Computed values

- interstitial H at the coherent interface of C54 TiSi2(001) with O-terminated α-quartz SiO2(0001), one solute atom per 0.59 nm², matched at 1:1 surface cells, rotated by 0.1°, SiO2 strained by -2.9% and -3.4%, with a the shortest axis and c the longest: PBEsol (remark: not checked against measurements; an idealized interface, with no sites tried inside the SiO2) segregation energy from an interstitial site in bulk TiSi2 (negative if bound) (most stable site) -0.37 eV